{"compound": "AsLiScSi", "space_group": "P4/nmm", "method": "GGA-PBEsol", "ωln [meV]": 21.9, "clean-limit London penetration depth [nm]": 60, "superconducting coherence length in the clean limit [nm]": 70, "superconducting gap variation over the Fermi surface [%]": 35, "λep⟨(ħω)²⟩ [meV²]": 452}
{"compound": "AgAuBi₂Na₄", "space_group": "P6̄m2", "method": "r2SCAN+rVV10", "formation energy from the elements [eV atom⁻¹]": -0.34}